{"formula": "H-covered Si(001)-2×1, strained by +1.5% in its plane", "case": "reaction H* + H* → H2(g) (recombinative desorption) at neighbouring atoms of two dimers in one row (Si-H and Si-H), 2.44 nm² cell", "xc": "transition-state theory on HSE06-D3(BJ)//r²SCAN+rVV10", "remark": "r2SCAN+rVV10 missed its lab check on barriers", "lg(k/s⁻¹) at 400 °C": -3.1, "lg(k/s⁻¹) at 600 °C": 0.9, "lg(k/s⁻¹) at 800 °C": 3.3, "lg(k/s⁻¹) at 1000 °C": 5.0}